Computed values

niobium carbide (NbC) (P63/mmc) / r2SCAN / intraband plasma frequency 3.94 eV / Fermi velocity v_F (rms) 4.21 ×10⁵ m/s / resistivity–mean free path product (ρλ) 14.1 ×10⁻¹⁶ Ω m² / smallest intraband plasma frequency 3.66 eV / maximum Drude plasma frequency 4.45 eV / product of resistivity and electron mean free path along the most favourable axis 11.5 ×10⁻¹⁶ Ω m²
V2MoAu (P4/nmm) / r2SCAN / intraband plasma frequency 3.30 eV / Fermi velocity v_F (rms) 3.18 ×10⁵ m/s / resistivity–mean free path product (ρλ) 16.8 ×10⁻¹⁶ Ω m² / smallest intraband plasma frequency 3.23 eV / maximum Drude plasma frequency 3.33 eV / product of resistivity and electron mean free path along the most favourable axis 15.4 ×10⁻¹⁶ Ω m²
Sc3IrCu2Al3 (P-62m) / r2SCAN / intraband plasma frequency 3.67 eV / Fermi velocity v_F (rms) 3.38 ×10⁵ m/s / resistivity–mean free path product (ρλ) 13.3 ×10⁻¹⁶ Ω m² / smallest intraband plasma frequency 3.16 eV / maximum Drude plasma frequency 4.52 eV / product of resistivity and electron mean free path along the most favourable axis 8.22 ×10⁻¹⁶ Ω m²
Sc4GeS3 (I4/mmm) / r2SCAN / intraband plasma frequency 4.54 eV / Fermi velocity v_F (rms) 6.36 ×10⁵ m/s / resistivity–mean free path product (ρλ) 15.6 ×10⁻¹⁶ Ω m² / smallest intraband plasma frequency 4.27 eV / maximum Drude plasma frequency 4.67 eV / product of resistivity and electron mean free path along the most favourable axis 15.0 ×10⁻¹⁶ Ω m²
V4WCr5 (P4/mmm) / r2SCAN / intraband plasma frequency 4.94 eV / Fermi velocity v_F (rms) 3.84 ×10⁵ m/s / resistivity–mean free path product (ρλ) 8.72 ×10⁻¹⁶ Ω m² / smallest intraband plasma frequency 3.15 eV / maximum Drude plasma frequency 5.63 eV / product of resistivity and electron mean free path along the most favourable axis 6.62 ×10⁻¹⁶ Ω m²
Sr2Pt4Ga3Ge (P-4m2) / r2SCAN / intraband plasma frequency 4.45 eV / Fermi velocity v_F (rms) 5.76 ×10⁵ m/s / resistivity–mean free path product (ρλ) 15.2 ×10⁻¹⁶ Ω m² / smallest intraband plasma frequency 2.71 eV / maximum Drude plasma frequency 5.11 eV / product of resistivity and electron mean free path along the most favourable axis 11.8 ×10⁻¹⁶ Ω m²
PtCu6Au3 (P21/m) / r2SCAN / intraband plasma frequency 6.09 eV / Fermi velocity v_F (rms) 8.28 ×10⁵ m/s / resistivity–mean free path product (ρλ) 11.4 ×10⁻¹⁶ Ω m² / smallest intraband plasma frequency 5.46 eV / maximum Drude plasma frequency 6.56 eV / product of resistivity and electron mean free path along the most favourable axis 9.88 ×10⁻¹⁶ Ω m²
Zr4PtAl (I422) / r2SCAN / intraband plasma frequency 2.49 eV / Fermi velocity v_F (rms) 2.28 ×10⁵ m/s / resistivity–mean free path product (ρλ) 20.6 ×10⁻¹⁶ Ω m² / smallest intraband plasma frequency 1.82 eV / maximum Drude plasma frequency 3.47 eV / product of resistivity and electron mean free path along the most favourable axis 12.1 ×10⁻¹⁶ Ω m²